* BiSbSeTe2 (P2/m), +1.5% [010] uniaxial strain: LDA (remark: without LO-TO splitting) ω_max(Γ) 166 cm^-1
* In2GaZnAu4Ba2 (C222), +1% (001) biaxial strain: PBEsol (remark: without LO-TO splitting) ω_max(Γ) 156 cm^-1
* Heusler AlCo2Ta, -2.25% [110] uniaxial strain: HSE06 wavenumber of the lowest-lying optical phonon at the Brillouin zone centre (negative if imaginary) 194.9 cm^-1
* In3Ga2As2P3 (R3m): PET-MAD-S 1.6+D3(BJ) (machine-learned potential) K0 67 GPa
* InAlN2 (R-3m), +3.6% biaxial strain in the (0001) plane: LDA E(ε) − E(0) 39.72 meV/atom, average in-plane stress (σxx + σyy)/2 (tensile > 0) 16.51 GPa
* ZnHg2Se3 (P3m1), pressurized to 8 GPa: PBEsol unit-cell parameter a 4.029 angstrom, c-axis length 10.13 angstrom, density 8.205 g cm⁻³, average nearest-neighbour interatomic distance 2.448 angstrom, d_min(Hg–first shell) 2.517 angstrom, distance from mercury to the furthest atom in its first coordination sphere 2.555 angstrom
* Mo3TiSi2C6 (P3m1), +0.75% [0001] uniaxial strain: r2SCAN electronic density of states near the Fermi level (within about 0.4 eV) 0.416 states/eV per atom, E(ε) − E(0) 0.734 meV/atom, longitudinal stress in uniaxial tension (+) or compression (−) 2.401 GPa
* Ga3RuCaLi (R3m): OFR2 (remark: doubtful: it includes the strain energy of another functional's geometry) E_form -0.37 eV/atom
* 2H-zinc sulfide, strained +2.25% in shear between [0001] and [11-20]: PBEsol calculated bandgap energy 2.13 eV [lab value: unstrained ZnS (2H, P63mc): band gap 3.91 eV (2 K, gap at Gamma)]
* Fe3Ge (Pm-3m), -1.6% biaxial strain in the (001) plane: BLYP calculated bandgap energy 0.00 eV
* Ag3Na2Br5 (C2/m): GW (G₀W₀@r2SCAN) calculated bandgap energy 3.12 eV
* ThCr2Si2-type Rh2SrAs2: r2SCAN (remark: without LO-TO splitting) ω_max(Γ) 243 cm^-1
* CaLiAs (P-6m2): PBEsol calculated bandgap energy 0.22 eV
* Zr2HfY (Cmmm): r2SCAN cell volume per atom 24.8 Å³ per atom
* Nb6CN2 (P312): PET-OMAD-S (machine-learned potential) (remark: without LO-TO splitting) ω_max(Γ) 634 cm^-1
* SnPb2MgSe2S2 (P2/m): HSE06 cell volume per atom 25.4 Å³ per atom